| Compound | Space group | System | Theory | Result |
|---|---|---|---|---|
| FePt₄Pd₄ (110) surface | I4/mmm | film 11.6 angstroms in thickness | vdW-DF-cx | net spin moment 0.57 μ_B/atom |
| ordered SrCuSc₀.₅Al₀.₅N | Imma | - | hybrid DFT (HSE06) | DOS near E_F (about ±0.4 eV) 0.199 states/eV per atom; excess enthalpy over a mechanical mixture of P4/nmm SrCuAlN and P4/nmm SrCuScN 5.579 meV/atom |